Simulation summary

| crystal | case | functional | bromine–hydrogen distance for the bond that the reaction cleaves [Å] | Mayer bond order of the Br–H bond broken in the reaction | r(Ir–Br) for the bond made in the reaction [Å] | Mayer bond order of the new Ir–Br bond made by the reaction | r(Ir–H) for the bond made in the reaction [Å] | Mayer bond order of the new Ir–H bond made by the reaction |
|---|---|---|---|---|---|---|---|---|
| reactant complex of the gas-phase oxidative addition IrCp(CO) + HBr → IrHCpBr(CO) | triplet multiplicity | ωB97X-D3(BJ) | 1.68 | 0.50 | 3.30 | 0.18 | 1.75 | 0.46 |